crystal	space group	system	functional	remark	result
a-In-Zn-O (cation ratio In:Zn = 1:3)	-	H atom (neighbours Zn at 1.69 Å (which has 3 O), In at 1.87 Å (5 O); nearest O at 2.41 and 2.51 Å) at interstitial H (charge -1; as H on metal; nearest metals Zn at 1.7 Å, In at 1.9 Å, Zn at 2.6 Å, Zn at 2.8 Å and Zn at 3.2 Å)	LAK on r2SCAN geometries	such values missed their lab check, which had only other elements; a learned potential made the glass; usually not the lowest form at this charge	C_Q(²H) 0.062 MHz; electric field gradient asymmetry parameter 0.40
the gas-phase dissociative electron attachment e⁻ + Ti(NH2)(NMe2) → Ti(NMe2)⁻ + NH2	-	-	r2SCAN-D4//ωB97X-D3(BJ)	not checked against measurements; a structure keeps a stray imaginary mode	thermochemical threshold at 0 K 3.53 eV
free-standing (100) film of 3 cation layers cut from body-centred tetragonal (P42/mnm) ZnO	-	indexed on a 5.5 × 5.5 × 3.3 Å cell, bare	r2SCAN+rVV10	not checked against measurements	mean bond length in cation plane 1 from each surface, averaged over both sides 1.914 angstrom; mean bond length in cation plane 2 from each surface, averaged over both sides 1.952 angstrom
free-standing Hf0.5Zr0.5O2 slab (parent phase: tetragonal P42/nmc, orientation: (101), cation layers: 5)	-	indexed on a 3.6 × 3.6 × 5.2 Å cell, Hf and Zr in alternate planes, with 4 × (O replaced by NH) on each face per 45 Å² cell	r2SCAN+rVV10	not checked against measurements; sensitive to the arrangement of H	average cation Bader charge in cation layer 1 (counted from the surface with the higher vacuum level) 2.59 e; average cation Bader charge in cation layer 2 (counted from the surface with the higher vacuum level) 2.69 e; average cation Bader charge in cation layer 3 (counted from the surface with the higher vacuum level) 2.68 e; average cation Bader charge in cation layer 4 (counted from the surface with the higher vacuum level) 2.63 e; average cation Bader charge in cation layer 5 (counted from the surface with the higher vacuum level) 2.55 e
H3PO4-induced splitting of Al(OH)F(H2O)-OAl(OH)2(H2O) (Al2O3 model cluster) at its Al–O bond under aqueous conditions	-	3 further explicit waters, etchant at 1 mol/L, a path on which the metal first binds the new group	PBE0-D3(BJ)/SMD//B3LYP-D4	this method missed its lab check; the metal has fewer neighbors than in many solids, so may react far more easily than its film; the metal may hold too few waters; ωB97M-V's barriers on metals are below measured ones; forms with a further bridge, which can be much lower, were left out	largest free energy barrier at 25 °C measured from the reactants or any preceding minimum 43.8 kJ/mol; per-bond log10 TST rate (rate in s⁻¹) for 1 M etchant at T = 25 °C 5.1
Sr3Al2Ge2	Immm, no. 71	r2SCAN structure, axes a < b < c	r2SCAN with spin–orbit coupling + Boltzmann transport with a constant mean free path	the same calculation in r2SCAN missed its lab check; so anisotropic that a polycrystal's value can lie far from the mean	weak-field ordinary Hall coefficient at 295 K with the magnetic field along the a axis 0.131 ×10⁻¹⁰ m³/C; low-field ordinary Hall constant at 295 K for a field applied along the b direction (positive if hole-like) 1.62 ×10⁻¹⁰ m³/C; low-field ordinary Hall coefficient R_H at 295 K for B ∥ c 4.58 ×10⁻¹⁰ m³/C; directionally averaged low-field Hall coefficient R_0 at T = 295 K 2.11 ×10⁻¹⁰ m³/C
bare TiN(100)	-	reaction Ru(C6H6)(chd) → Ru(chd)* + C6H6* (Ru(C6H6)(chd) = (benzene)(1,3-cyclohexadiene)ruthenium) at a full inhibitor layer of acetylacetone (enol) (bound by Hacac → C5H7O2* + ½ H2; 3.4 per nm²), less one molecule per cell,, 1.78 nm² cell	rev-vdW-DF2//r2SCAN+rVV10	not checked against measurements; from a constrained structure, not a true saddle; its electronic state is in doubt	activation barrier from the adsorbed state 1.71 eV
thermal ALD of Ru on Ru(10-15) from Ru(acac)2(CO)2, then Al(CH3)3	-	doses: 10 Pa for 2 s then 100 Pa for 10 s, with 5 s purges, acac: acetylacetonate	a mean-field microkinetic model on r2SCAN+rVV10//rev-vdW-DF2 (worse than guessing on published processes)	this model missed its lab check; every site acts as a step edge in the model; the precursor already loosens a ligand as it lands; the model has no sink for the precursor's carbon, so any that stays limits growth; no growth of Ru, with solid C favoured; that may be false, as this functional puts deposition too far uphill	net areal density of Ru atoms added per cycle at 100 °C 0.00 atoms/nm²; net areal density of Ru atoms added per cycle at 200 °C 0.00 atoms/nm²; net areal density of Ru atoms added per cycle at 300 °C 0.00 atoms/nm²; net areal density of Ru atoms added per cycle at 400 °C 0.00 atoms/nm²
cyclo[CH2CH2CH2CH2CH2CH] adsorbed on Mo/Si-terminated tetragonal MoSi2(110)	-	-	rev-vdW-DF2	this method missed its lab check	formation energy w.r.t. CH4(g) + H2(g) 3.78 eV
the reaction Nb(CH3NCH2)(N(CH3)2)* → Nb(N(CH3)2)* + CH3NCH2* on Si-terminated NbSi2(10-12)	-	-	rev-vdW-DF2	this method missed its lab check; the saddle has no imaginary mode on a rigid slab	energy barrier for the surface reaction from the adsorbed initial state 1.19 eV
orthorhombic Pca2₁ HfO2 with Zr on 25% of cation sites, the dopants ordered in consecutive neighbouring cation planes perpendicular to the polar phase's a axis	-	stress-free, Hf24Zr8O64 cell, single domain, axis 1 the long one and 3 along the polarization as counted from fluorite	HSE06	not checked against measurements	e33 -1.32 C/m2; e31 -1.88 C/m2; e32 -1.50 C/m2; e15 -0.31 C/m2; e24 0.57 C/m2
aqueous cleavage of the B-O bond of [B(OH)3-OH]⁻ by H2O2 (keeping its O-O bond)	-	3 further explicit waters, etchant at 1 mol/L, dissociative path	LC-ωPBE-D3(BJ)/SMD//B3LYP-D4	this method missed its lab check	reactant-complex free energy at 25 °C, referenced to the free reactants 7.8 kJ/mol; Gibbs energy of the first transition state relative to the separated reactants (B-O breaks and H transfer, 25 °C) 57.0 kJ/mol; Gibbs energy of the reaction intermediate referenced to the infinitely separated reactants (after bond scission, with no group in its place, 25 °C) 16.9 kJ/mol; relative free energy of TS2 at 25 °C (B-O bond formation, separated reactants taken as zero) 43.0 kJ/mol; free energy of the product complex with respect to the isolated reactants at 25 °C 3.3 kJ/mol
CH2C adsorbed on Si/Ti-terminated Ti5Si3(0001)	-	-	rev-vdW-DF2	the program warned about an electronic state	shortest adsorbate-to-substrate C–Ti bond distance 1.94 angstrom; shortest adsorbate-to-substrate H–Ti bond distance 2.02 angstrom; C–C bond length in the adsorbate 1.41 angstrom; maximum C-H bond length within the adsorbate 1.15 angstrom
the reaction CH3F* → CH3* + F* on Co/Si-terminated CoSi(100)	-	-	r2SCAN+rVV10//rev-vdW-DF2	not checked against measurements; the slab's lower magnetic state isn't used	ΔE_r (each adsorbed species calculated separately) -1.91 eV
amorphous In-Ga-Zn-O (In:Ga:Zn = 4:2:3)	-	In atom (bonded to 4 O; to 5 O without the defect; 3.84 Å from the defect) at an O vacancy holding one H (charge +1; as H on metal; the missing O was bonded to 1 In, 1 Ga and 2 Zn; nearest metals Ga at 1.7 Å, Zn at 2.1 Å, In at 2.5 Å, Zn at 2.8 Å and Zn at 3.5 Å)	HSE06 on r2SCAN geometries	such values missed their lab check, which had only other elements; a learned potential made the glass	quadrupole coupling constant C_Q of ¹¹⁵In 282 MHz
W (110), bare	-	reaction Hf(OtBu)4 → C16H35HfO4* + H* (by C-H scission; Hf(OtBu)4 = tetrakis(tert-butoxo)hafnium) at a full inhibitor layer of 3-hexyne (bound by hexyne → C6H9* + ½ H2; 3.4 per nm²), 1.48 nm² cell	optB88-vdW//r2SCAN+rVV10	not checked against measurements	transition-state energy referenced to the reactants at infinite separation 1.81 eV; activation barrier from the adsorbed state 2.94 eV; ΔE‡ shift of the TS level by the inhibitor (inhibited − uninhibited, best site on each) 4.16 eV; reaction energy from the separated reactants to the adsorbed products 1.25 eV
gas-phase reaction Cu(acac)2 → Cu(CH3C(O)CHCO)(acac) + CH3	-	acac: acetylacetonate	a collision-limit estimate on PBE0-D3(BJ) with Lindemann falloff	not checked against measurements	decadic logarithm of the maximum rate coefficient in s⁻¹ at 300 °C in 100 Pa of N2 -9.8
MoO2Cl2 on clean AlN(10-10)	-	coverage 1.08 per nm², reacted: split into MoO2Cl (on Al and N) and Cl (on Al), 1 Mo-Cl bond opened	rev-vdW-DF2//r2SCAN+rVV10	not checked against measurements; other products may be lower	reaction energy for chemisorption from the gas, with reaction at the surface (negative = exothermic) -4.36 eV
gas-phase reaction cyclo[C(CH3)(SiI3)CHCHCHCH] → cyclo[C(CH2)CHCHCHCH] + SiHI3	-	-	r2SCAN-D4//PBE0-D3(BJ)	the same calculation in ωB97M-V missed its lab check on main-group barriers	single-step activation enthalpy at 298 K 293.3 kJ/mol
gas-phase dissociation NEt3 → CH3CHN(CH2CH3)2 + H	-	parent molecule: triethylamine	r2SCAN-D4//ωB97X-D3(BJ)	not checked against measurements	dissociation energy at 0 K 3.57 eV
amorphous InGaZnO4 of low density (5.53 g/cm³)	-	O atom (bonded to 2 In and 1 Ga; 2.80 Å from the defect) at an O vacancy (charge 0; the missing O was bonded to 3 In and 1 Ga; nearest metals In at 1.5 Å, Ga at 1.8 Å, In at 2.6 Å, In at 2.7 Å and Ga at 3.2 Å)	HSE06 on r2SCAN geometries	such values missed their lab check; a learned potential made the glass; includes a lasting rearrangement of the glass	¹⁷O quadrupole coupling constant (C_Q) 6.81 MHz
clean Si0.25Ge0.75(001)-2×1	-	reaction Si2H6(g) → Si2H5* + H* (dissociative adsorption) at the two atoms of one dimer (bare Si and bare Si), 2.51 nm² cell	r2SCAN+rVV10	one random arrangement of the alloy	bond distance of the new Si-Si bond in the product state 2.34 angstrom; bond distance of the new H-Si bond in the product state 1.49 angstrom
amorphous In-Ga-Zn-O (In:Ga:Zn = 3:1:1)	-	In atom (bonded to 6 O; 3.19 Å from the defect) at an O vacancy holding one H (charge +1; as H on metal; the missing O was bonded to 1 In and 3 Zn; nearest metals Zn at 2.0 Å, Zn at 2.1 Å, Zn at 2.4 Å, In at 2.5 Å and In at 3.0 Å)	HSE06 on r2SCAN geometries	such values missed their lab check, which had only other elements; a learned potential made the glass	quadrupole coupling constant C_Q of ¹¹⁵In -351 MHz
O-site vacancy near the SiO2 (nitrided)/SiC (4H, polar faces) interface	-	0.9 Å into the amorphous SiO2 from interface 1, the Si face, (0001), of 4H-SiC against nitrided SiO2	HISS	one site in one model; a metastable level in HSE06; the same calculation in HSE06 missed its lab check	E(+2/+1) − E_V in terms of the 4H-SiC valence band edge 0.80 eV; E(+1/0) − E_V in terms of the 4H-SiC valence band edge 0.34 eV